Calculations on substitutional tantalum on the calcium site in monoclinic SrCa<sub>2</sub>Zn<sub>9</sub> (C2/m, no. 12) (1 in 6) with hybrid DFT (HSE06) yield a density of states within about 0.4 eV of the Fermi level of 0.393 states/eV per atom.